| Compound | System | Functional | Remark | ¹⁷O quadrupole coupling C_Q (eQV_zz/h) [MHz] | Electric field gradient asymmetry parameter |
|---|---|---|---|---|---|
| amorphous InGaZnO4 of low density (5.53 g/cm³) | O atom (neighbours Ga at 1.88 Å (which has 4 O), Zn at 1.91 Å (5 O), In at 2.06 Å (5 O); 2.45 Å from the defect) at an O vacancy holding one H (charge -1; as H on metal; the missing O was bonded to 1 In, 1 Ga and 2 Zn; nearest metals Zn at 1.9 Å, Ga at 1.9 Å, In at 2.3 Å, Zn at 2.4 Å and Ga at 3.5 Å) | r2SCAN meta-GGA | such values missed their lab check; a learned potential made the glass; it may ionize in a larger cell; metals trap two of the electrons, and in HSE06 such forms are almost never as stable as charge +1 | 5.98 | 0.18 |